DFT results

Calculations on Zr on Y's site in YBiO3 (space group Pnma) (in the growth that favours it most) with r²SCAN with HSE06 band edges yield a formation energy with Fermi level at valence band top (charge +1) of -1.11 eV, a formation energy with Fermi level at valence band top (charge 0) of 1.79 eV and a formation energy with Fermi level at valence band top (charge -1) of 4.32 eV.